First-principles data

Task: estimate the HSE06 + SOC result for valence-band holes in Sr3ScB3O9 (R-3) (remark: The holes are so heavy that they may hop rather than move in bands, which the calculation assumes).
Answer: Seebeck coefficient at 600 K and a carrier concentration of 1e+18 cm⁻³ 810 uV/K, Seebeck coefficient at 600 K and a carrier concentration of 1e+19 cm⁻³ 612 uV/K, Seebeck coefficient at 600 K and a carrier concentration of 1e+20 cm⁻³ 413 uV/K and Seebeck coefficient at 600 K and a carrier concentration of 1e+21 cm⁻³ 212 uV/K